Q: What does r2SCAN+U give for Y₃VO₆ in R3̄?
A: The nearest neighbours (V–O) is 2.03 Å and the nearest neighbours (Y–O) is 2.22 Å.

Task: estimate the r2SCAN+rVV10 result for TlAsO₃ in R3̄.
Answer: nearest neighbours (As–O) 1.84 Å and nearest neighbours (Tl–O) 2.48 Å

Task: estimate the r²SCAN result for palmierite-type Ba₃Nb₂O₈.
Answer: nearest neighbours (Nb–O) 1.84 Å and nearest neighbours (Ba–O) 2.57 Å

Q: What does r²SCAN give for Sc₂GeO₅ in C2/c?
A: The nearest neighbours (Ge–O) is 1.74 Å and the nearest neighbours (Sc–O) is 2.04 Å.

Q: What does r²SCAN give for NiTe₂ in Pa3̄?
A: The nearest neighbours (Ni–Te) is 2.68 Å.

Task: estimate the r²SCAN result for CuMnCrO₄ in Imma.
Answer: nearest neighbours (Mn–O) 1.92 Å, nearest neighbours (Cr–O) 1.98 Å and nearest neighbours (Cu–O) 1.98 Å

Q: What does r2SCAN+rVV10 give for Ba2ZnS3 in Pnma?
A: The nearest neighbours (Zn–S) is 2.33 Å and the nearest neighbours (Ba–S) is 3.08 Å.

Task: estimate the r2SCAN+rVV10 result for Tl₃IrF₇ in Cm.
Answer: nearest neighbours (Ir–F) 1.92 Å and nearest neighbours (Tl–F) 2.35 Å

Q: What does r2SCAN+U give for CaMo₂O₄ in Fd3̄m?
A: The nearest neighbours (Mo–O) is 2.15 Å and the nearest neighbours (Ca–O) is 2.23 Å.

Q: What does r²SCAN give for BaNiF₆ in R3̄m?
A: The nearest neighbours (Ni–F) is 1.78 Å and the nearest neighbours (Ba–F) is 2.80 Å.

Q: What does r2SCAN+rVV10 give for Sr₂PtCu in R3m?
A: The nearest neighbours (Pt–Cu) is 2.51 Å, the nearest neighbours (Sr–Cu) is 3.16 Å and the nearest neighbours (Sr–Pt) is 3.16 Å.

Task: estimate the r²SCAN result for rutile-type PdF₂.
Answer: nearest neighbours (Pd–F) 2.15 Å

Task: estimate the r2SCAN+rVV10 result for PtVTe₄ in C2/m.
Answer: nearest neighbours (Pt–Te) 2.68 Å and nearest neighbours (V–Te) 2.74 Å

Task: estimate the r²SCAN result for Ti2GaC MAX phase in P63/mmc.
Answer: nearest neighbours (Ti–C) 2.11 Å and nearest neighbours (Ti–Ga) 2.82 Å

Q: What does r²SCAN give for infinite-layer CaCuO₂?
A: The nearest neighbours (Cu–O) is 1.92 Å and the nearest neighbours (Ca–O) is 2.49 Å.

Q: What does r²SCAN give for Y₂Pd₂Cu₁₅ in R3̄m?
A: The nearest neighbours (Cu–Cu) is 2.43 Å, the nearest neighbours (Pd–Cu) is 2.58 Å and the nearest neighbours (Y–Pd) is 2.86 Å.

Q: What does r²SCAN give for D023 MnPd3 in I4/mmm?
A: The nearest neighbours (Mn–Pd) is 2.75 Å and the nearest neighbours (Pd–Pd) is 2.76 Å.

Q: What does r2SCAN+rVV10 give for C10H14Cd2Cl4CuN4O8 in P-1?
A: The nearest neighbours (O–H) is 0.97 Å, the nearest neighbours (C–H) is 1.08 Å, the nearest neighbours (C–O) is 1.23 Å, the nearest neighbours (C–N) is 1.33 Å, the nearest neighbours (Cu–N) is 1.96 Å and the nearest neighbours (H–Cl) is 2.19 Å.

Task: estimate the r2SCAN+U result for ZnFe2(SeO3)4 in Pc.
Answer: nearest neighbours (Se–O) 1.67 Å, nearest neighbours (Fe–O) 1.95 Å and nearest neighbours (Zn–O) 1.99 Å

Q: What does r2SCAN+U+rVV10 give for Mn(AsF6)2 in P-1?
A: The nearest neighbours (As–F) is 1.69 Å and the nearest neighbours (Mn–F) is 2.12 Å.

Task: estimate the r²SCAN result for cubic perovskite BaMoO3 in Pm-3m.
Answer: nearest neighbours (Mo–O) 2.03 Å and nearest neighbours (Ba–O) 2.87 Å

Q: What does r²SCAN give for Ag₃BiS₃ in P2₁/c?
A: The nearest neighbours (Ag–S) is 2.44 Å and the nearest neighbours (Bi–S) is 2.57 Å.

Task: estimate the r²SCAN result for Nb2C in Pnma.
Answer: nearest neighbours (Nb–C) 2.18 Å

Q: What does r2SCAN+rVV10 give for Sr7CaN3 in P3m1?
A: The nearest neighbours (Ca–N) is 2.51 Å and the nearest neighbours (Sr–N) is 2.59 Å.